Calculations on H at the (11-21)[1-100] symmetric tilt grain boundary in hcp Ru (1.19 solute atoms per nm²) with RPBE (remark: the same calculation in r2SCAN missed its lab check; the solute's site lies off the boundary plane) yield a solute segregation energy from its most stable site in bulk Ru to the most favourable segregation site (negative for exothermic segregation) of 0.01 eV.